Simulation summary

ZnAlON [Pmc21] was studied in DFT (r2SCAN), where its static dielectric constant equals 9.0.
iron(III) bromide [R$\bar{3}$] was studied in r²SCAN+U+rVV10 and HSE06, where its static dielectric constant equals 9.1.
CaScMo2O8 [I-4] was studied in r²SCAN+U and HSE06, where its static dielectric constant equals 19.5.
Within r²SCAN and HSE06, PtZnCuO$_4$ [Imma] is found to have a static dielectric constant of 8.9.
V$_2$Pd$_3$S$_8$ [P$\bar{3}$m1] was studied in r²SCAN and r²SCAN+rVV10, where its static dielectric constant equals 9.3.
Within DFT (r2SCAN), V$_2$Ca$_2$SrO$_8$ [R$\bar{3}$] is found to have a static dielectric constant of 16.0.
Within DFT (r2SCAN), CaRb$_2$H$_4$ [I4/mmm] is found to have a static dielectric constant of 8.5.
Within r²SCAN+rVV10 and HSE06, C$_6$H$_4$Cl$_2$N$_2$NiS [Pmma] is found to have a static dielectric constant of 4.2.